Computed values

P3121 Te(10-10) on C2/c GdNbO4(010)
functional: r²SCAN+rVV10 with HSE06 band edges
remark: 4f levels left out
band offset VBM(Te) − VBM(GdNbO4): 3.68 eV
band offset CBM(Te) − CBM(GdNbO4): -1.09 eV

MnF2(110) [P4_2/mnm]/RuAl2(111) [Fddd] heterojunction
functional: r²SCAN+rVV10 with HSE06 band edges
band offset VBM(MnF2) − VBM(RuAl2): -3.29 eV
band offset CBM(MnF2) − CBM(RuAl2): 0.932 eV

Sc2O3(110) [Ia-3]/SrTe(100) [Fm-3m] heterojunction, lattice match 2
functional: r²SCAN+rVV10 with HSE06 band edges
band offset VBM(Sc2O3) − VBM(SrTe): -2.76 eV
band offset CBM(Sc2O3) − CBM(SrTe): 0.725 eV

SnO(001) [P4/nmm]/SnSb2Te4(0001) [R-3m] heterojunction
functional: r²SCAN+rVV10 with HSE06 band edges
band offset VBM(SnO) − VBM(SnSb2Te4): 0.111 eV
band offset CBM(SnO) − CBM(SnSb2Te4): 0.135 eV

GaN(11-20) [P6_3mc]/CaMnO3(010) [Pnma] heterojunction
functional: r²SCAN+rVV10 with HSE06 band edges
band offset VBM(GaN) − VBM(CaMnO3): 0.585 eV
band offset CBM(GaN) − CBM(CaMnO3): 1.87 eV

BeTe(100) [F-43m]/KSnAs(10-10) [P6_3mc] heterojunction
functional: r²SCAN+rVV10 with HSE06 band edges
band offset VBM(BeTe) − VBM(KSnAs): -0.704 eV
band offset CBM(BeTe) − CBM(KSnAs): 0.819 eV

SrCu2O2(100) [I4_1/amd]/TaON(100) [P2_1/c] heterojunction
functional: r²SCAN+rVV10 with HSE06 band edges
band offset VBM(SrCu2O2) − VBM(TaON): 1.85 eV
band offset CBM(SrCu2O2) − CBM(TaON): 1.87 eV

AgAlTe2(101) [I-42d]/CaSO4(100) [Cmcm] heterojunction
functional: r²SCAN+rVV10 with HSE06 band edges
band offset VBM(AgAlTe2) − VBM(CaSO4): 3.83 eV
band offset CBM(AgAlTe2) − CBM(CaSO4): -2.42 eV

Bi2Te3(0001) [R-3m]/MgAl2Se4(0001) [R-3m] heterojunction
functional: r²SCAN+rVV10 with HSE06 band edges
band offset VBM(Bi2Te3) − VBM(MgAl2Se4): 0.00499 eV
band offset CBM(Bi2Te3) − CBM(MgAl2Se4): -1.69 eV

B6O(01-12) [R-3m]/ZnO(11-20) [P6_3mc] heterojunction
functional: r²SCAN+rVV10 with HSE06 band edges
band offset VBM(B6O) − VBM(ZnO): 1.80 eV
band offset CBM(B6O) − CBM(ZnO): 2.08 eV

F-43m ZnTe(110) on Fm-3m GeTe(110)
functional: r²SCAN+rVV10 with HSE06 band edges
band offset VBM(ZnTe) − VBM(GeTe): -0.629 eV
band offset CBM(ZnTe) − CBM(GeTe): 1.12 eV

Ba2ZnN2(001) [I4/mmm]/LiRhO2(10-14) [R-3m] heterojunction
functional: r²SCAN+rVV10 with HSE06 band edges
band offset VBM(Ba2ZnN2) − VBM(LiRhO2): 0.672 eV
band offset CBM(Ba2ZnN2) − CBM(LiRhO2): -1.53 eV

P-62m CaAgAs(10-10) on R-3m RbLuSe2(0001)
functional: r²SCAN+rVV10 with HSE06 band edges
band offset VBM(CaAgAs) − VBM(RbLuSe2): 1.40 eV

LiTa3O8(110) [C2/c]/BaTe(100) [Fm-3m] heterojunction
functional: r²SCAN+rVV10 with HSE06 band edges
band offset VBM(LiTa3O8) − VBM(BaTe): -3.54 eV
band offset CBM(LiTa3O8) − CBM(BaTe): -0.675 eV

BN(0001) [P6_3/mmc]/GeTe(100) [Fm-3m] heterojunction
functional: r²SCAN+rVV10 with HSE06 band edges
band offset VBM(BN) − VBM(GeTe): -2.46 eV
band offset CBM(BN) − CBM(GeTe): 2.78 eV

RbErO2(0001) [R-3m]/HfO2(111) [Fm-3m] heterojunction
functional: r²SCAN+rVV10 with HSE06 band edges
remark: 4f levels left out
band offset VBM(RbErO2) − VBM(HfO2): 4.20 eV
band offset CBM(RbErO2) − CBM(HfO2): 3.86 eV

NaBr(110) [Fm-3m]/As2S3(010) [P2_1/c] heterojunction
functional: r²SCAN+rVV10 with HSE06 band edges
band offset VBM(NaBr) − VBM(As2S3): -0.447 eV
band offset CBM(NaBr) − CBM(As2S3): 2.19 eV

Si(110) [Fd-3m]/Cu2O(110) [Pn-3m] heterojunction, lattice match 2
functional: r²SCAN+rVV10 with HSE06 band edges
band offset VBM(Si) − VBM(Cu2O): 0.641 eV
band offset CBM(Si) − CBM(Cu2O): -0.195 eV

LaN(100) [Fm-3m]/Cu3TaSe4(100) [P-43m] heterojunction
functional: r²SCAN+rVV10 with HSE06 band edges
band offset VBM(LaN) − VBM(Cu3TaSe4): 1.44 eV
band offset CBM(LaN) − CBM(Cu3TaSe4): -0.314 eV

Fm-3m CaF2(110) on P4mm BaTiO3(100), fit 2
functional: r²SCAN+rVV10 with HSE06 band edges
band offset VBM(CaF2) − VBM(BaTiO3): -2.48 eV
band offset CBM(CaF2) − CBM(BaTiO3): 3.72 eV

C2/m Ga2O3(100) on P42/mnm TiO2(100)
functional: r²SCAN+rVV10 with HSE06 band edges
band offset VBM(Ga2O3) − VBM(TiO2): -0.496 eV
band offset CBM(Ga2O3) − CBM(TiO2): 0.297 eV

SrO(100) [Fm-3m]/V2O5(001) [P2_1/m] heterojunction
functional: r²SCAN+rVV10 with HSE06 band edges
band offset VBM(SrO) − VBM(V2O5): 1.74 eV
band offset CBM(SrO) − CBM(V2O5): 3.68 eV

R-3m CuAlO2(01-12) on Cmc21 BaMgF4(010)
functional: r²SCAN+rVV10 with HSE06 band edges
band offset VBM(CuAlO2) − VBM(BaMgF4): 5.29 eV
band offset CBM(CuAlO2) − CBM(BaMgF4): -0.673 eV

SnS2(0001) [P-3m1]/KAuO2(001) [Pmmm] heterojunction
functional: r²SCAN+rVV10 with HSE06 band edges
band offset VBM(SnS2) − VBM(KAuO2): -1.21 eV
band offset CBM(SnS2) − CBM(KAuO2): -1.82 eV

RbMnF3(100) [Pm-3m]/Ga2O3(100) [C2/m] heterojunction
functional: r²SCAN+rVV10 with HSE06 band edges
band offset VBM(RbMnF3) − VBM(Ga2O3): 1.13 eV
band offset CBM(RbMnF3) − CBM(Ga2O3): 2.45 eV

Ba3V2O8(0001) [R-3m]/TlAgTe(001) [Pnma] heterojunction
functional: r²SCAN+rVV10 with HSE06 band edges
band offset VBM(Ba3V2O8) − VBM(TlAgTe): -2.81 eV
band offset CBM(Ba3V2O8) − CBM(TlAgTe): 1.65 eV

Ga2Te5(101) [I4/m]/Si(100) [Fd-3m] heterojunction, lattice match 4
functional: r²SCAN+rVV10 with HSE06 band edges
band offset VBM(Ga2Te5) − VBM(Si): -0.253 eV
band offset CBM(Ga2Te5) − CBM(Si): 0.127 eV

Pnma SrCaSn(100) on P21 HfZrO4(001) [ferroelectric hafnia (100)]
functional: r²SCAN+rVV10 with HSE06 band edges
band offset VBM(SrCaSn) − VBM(HfZrO4): 5.06 eV
band offset CBM(SrCaSn) − CBM(HfZrO4): -0.0382 eV

CuRhO2(01-12) [R-3m]/Ga2O3(100) [C2/m] heterojunction
functional: r²SCAN+rVV10 with HSE06 band edges
band offset VBM(CuRhO2) − VBM(Ga2O3): 2.28 eV
band offset CBM(CuRhO2) − CBM(Ga2O3): 0.400 eV

CaMoO4(001) [I4_1/a]/Cu2ZnSnS4(001) [I-4] heterojunction, lattice match 2
functional: r²SCAN+rVV10 with HSE06 band edges
band offset VBM(CaMoO4) − VBM(Cu2ZnSnS4): -3.41 eV
band offset CBM(CaMoO4) − CBM(Cu2ZnSnS4): 0.0809 eV

MgCl2(0001) [P-3m1]/SiC2N4(111) [Pn-3m] heterojunction
functional: r²SCAN+rVV10 with HSE06 band edges
band offset VBM(MgCl2) − VBM(SiC2N4): -1.42 eV
band offset CBM(MgCl2) − CBM(SiC2N4): 0.0145 eV

SrAgP(10-10) [P6_3/mmc]/GaAs(111)B [F-43m] heterojunction, lattice match 2
functional: r²SCAN+rVV10 with HSE06 band edges
band offset VBM(SrAgP) − VBM(GaAs): 0.136 eV
band offset CBM(SrAgP) − CBM(GaAs): -0.227 eV